- Co3NiSi8 (space group R-3m), -1% uniaxial strain along [1-100]: PET-OMAD-S (machine-learned potential) strain-induced change in total energy 0.899 meV per atom, σ (uniaxial, tension positive) -2.255 GPa
- TaMoCN (space group Cm, No. 8): DFT-r2SCAN DOS at the Fermi level 0.119 states/eV per atom
- AlPO4 (space group I-4, No. 82): DFT-r2SCAN total-energy difference E − E_P3121 5.78 meV per atom
- WP (space group I41md): MACE-MPA-0 (machine-learned potential) lowest zone-centre optic mode frequency (negative when imaginary) 116.3 cm^-1
- Sr2ZrSnO6 (space group P4/mmm, No. 123): LAK calculated smallest valence-to-conduction band gap at the same k-point 3.756 eV
- Pr3ZnC (space group Pm-3m): SevenNet-l3i5 (machine-learned potential) aggregate compressional wave velocity VP 4.283 km s⁻¹, polycrystalline transverse sound velocity 2.204 km s⁻¹, Debye temperature from elastic constants 244.8 K
- Ge4SSe3 (space group Pm, No. 6), +1.2% uniaxial strain along [100]: DFT-r2SCAN (remark: doubtful: it includes the strain energy of another functional's geometry) strain-induced change in total energy -1.061 meV per atom
- HfCl4 (space group P2/c, No. 13), +0.75% biaxial strain in the (001) plane: DFT (LDA) strain-induced change in total energy 0.275 meV per atom, average in-plane normal stress (+ tensile, − compressive) 0.215 GPa
- Sn2Ge3Si7 (space group Cm, No. 8), +3% uniaxial strain along [001]: PET-MAD-S 1.6 (machine-learned potential) V/N 23.3 Å³/atom
- B1 HfN: DFT-PBE formation energy per atom -1.73 eV per atom; vs experiment: formation enthalpy = -1.936 eV/atom (298.15 K)
- 2H-BaMnO3 (space group P63/mmc, No. 194): DFT-PBEsol net spin moment 0.60 μB/atom
- GaVO4 (space group Cmmm, No. 65), at 5 GPa: DFT-PBE electron band mass 0.72 m_e
- Pt2Si (space group I4/mmm), +1% biaxial strain in the (001) plane: DFT-PBE lowest zone-centre optic mode frequency (negative when imaginary) 138.2 cm^-1
- BAl3As4 (space group Amm2, No. 38), +3% biaxial strain in the (100) plane, other dimensions held: GLLB-SC calculated smallest valence-to-conduction band gap at the same k-point 0.542 eV
- rock-salt VN (space group Fm-3m, No. 225), on the lattice of TiN: DFT (LDA) average DOS within approximately ±0.2 eV of the Fermi level 0.940 states/eV per atom, avg. Fermi velocity vF 4.066 10⁵ m/s, maximum local spin moment 0.000 μ_B
- MgCdS2 (space group R3m): WC (remark: without LO-TO splitting) highest phonon wavenumber at q = 0 (without LO–TO splitting) 333 cm^-1